DFT results

We ran PBEsol+DMFT at 600 K with a fixed double counting on Ti3P-type Nb₃Si and found that its magnetic-ion contribution to the states at the poorer edge of the DMFT gap (0 if there is no gap or a wide band sets it) is 0.00 %.
When the (0001) surface of GdHBr (space group R-3m) is calculated with r2SCAN+rVV10, the vacuum work function is 3.47 eV.